DFT results

We ran r2SCAN+rVV10 shifted to the HSE06 gap on HgScCl₃ (space group R3̄) and found that its computed absorption onset energy minus bandgap is 0.75 eV, its direct absorption onset at α = 10 μm⁻¹ is 4.39 eV, its α_direct at λ = 589 nm is 0.70 per μm and its maximum theoretical PV efficiency for a 0.5-micrometer-thick absorber (direct absorption only) is 12.3 %.
When LaAgP₂Se₆ (space group P3̄1c) is calculated with r2SCAN+rVV10, the average Bader volume of Ag is 20.4 Å^3, the average Bader volume of La is 22.3 Å^3, the average Bader volume of P is 15.0 Å^3 and the average Bader volume of Se is 33.0 Å^3.
When Y₆Zn₅Ga (space group Cmmm) is calculated with r²SCAN, the perceptual lightness L* is 77, the a* (CIELAB colour) is 0.00, the CIELAB b* (+ yellow, − blue) is -1 and the C* is 1.
We ran r2SCAN + SOC on RhAsO4 (space group I41md) and found that its spin-orbit-induced spin splitting in the valence band is 2 meV and its spin splitting of the conduction band is 0.00 meV.
We ran r²SCAN on tetragonal strontium carbide (space group I4/mmm) and found that its C 2p PDOS per atom integrated over occupied states is 3.3 and its occupied C 2p band center relative to the valence band maximum is -1.80 eV.
We ran r²SCAN on V2Fe3Zn (space group P4/mmm) and found that its PDOS(E_F) of vanadium 3d orbitals per eV per atom of V is 0.49, its PDOS(E_F) of iron 3d orbitals per eV per atom of Fe is 0.80 and its PDOS(E_F) of zinc 3d orbitals per eV per atom of Zn is 0.019.
We ran r²SCAN on La₃Cu₄P₄ (space group Immm) and found that its Fermi-level density of states is 0.46 per eV per atom.
When Sr₂Zn(SeO₃)₃ (space group P1̄) is calculated with r²SCAN, the average Bader volume of Sr is 17.1 Å^3, the average Bader volume of Zn is 9.2 Å^3, the average Bader volume of Se is 16.0 Å^3 and the average Bader volume of O is 15.0 Å^3.
When Cs₃Li₂PuBr₈ (space group P3̄m1) is calculated with r2SCAN+U, the fully spin-polarised energy range at the top of the valence band is 0.01 eV and the spin splitting between the conduction band edges is 1.70 eV.
We ran r²SCAN on PbZnP₂O₇ (space group P2₁/c) and found that its computed direct gap E_g,dir with spin-orbit coupling included is 4.44 eV.
We ran r²SCAN on UCoSn (space group P6̄2m) and found that its average Bader volume of U is 21.5 Å^3, its average Bader volume of Co is 16.1 Å^3 and its average Bader volume of Sn is 21.4 Å^3.
We ran r²SCAN on Fe₅Pd₆Au (space group Immm) and found that its Fe 3d PDOS per atom integrated over occupied states is 6.5, its iron 3d band centre (filled states only, Fermi level at zero) is -3.41 eV, its Pd 4d PDOS per atom integrated over occupied states is 9.3, its palladium 4d band centre (filled states only, Fermi level at zero) is -3.35 eV, its Au 5d PDOS per atom integrated over occupied states is 9.7 and its gold 5d band centre (filled states only, Fermi level at zero) is -4.80 eV.
When C₁₀H₁₂F₆FeN₄O₆S₂ (space group P1̄) is calculated with r2SCAN+rVV10, the F 2p PDOS per atom integrated over occupied states is 4.9 and the occupied F 2p band center relative to the valence band maximum is -7.78 eV.
We ran r²SCAN on La₂NiPd (space group P2₁/m) and found that its Fermi-level density of states is 0.75 per eV per atom.
When Pd₃Cu₂Zn (space group P3̄m1) is calculated with r²SCAN, the elastic modulus c11 is 279 GPa, the elastic modulus c12 is 128 GPa, the elastic modulus c13 is 104 GPa, the elastic modulus c33 is 304 GPa, the elastic modulus c44 is 50.9 GPa and the elastic modulus c14 is 33.9 GPa.
We ran r²SCAN on Ba₂Pt₅Au₅ (space group Pmmm) and found that its formation energy from the elements is -0.56 eV atom⁻¹.